At the DFT-HSE06 level, a nitrogen vacancy defect in aluminum nitride (charge +2, spin 1/2, about C3v symmetry, nucleus: Al with 3 N at 1.83 to 1.84 Å, with the most spin, mean of 3 alike) (remark: the isotropic part lacks core polarization) shows a principal ²⁷Al hyperfine coupling of smallest magnitude of 33.1 MHz, an aluminum-27 A-tensor principal value ranked second by magnitude of 33.4 MHz and a principal ²⁷Al hyperfine coupling of largest magnitude of 68.2 MHz.
At the DFT-HSE06 level, Cl on O's site next to a vacancy of O in α-Al2O3 [R-3c] (charge 0, spin 1/2, about C1 symmetry, nucleus: Al with 2 O at 1.85 to 1.93 Å and 1 Cl at 2.27 Å, with the most spin) (remark: the isotropic part lacks core polarization) shows a principal ²⁷Al hyperfine coupling of smallest magnitude of -22.3 MHz, an aluminum-27 A-tensor principal value ranked second by magnitude of -31.4 MHz and a principal ²⁷Al hyperfine coupling of largest magnitude of 102 MHz.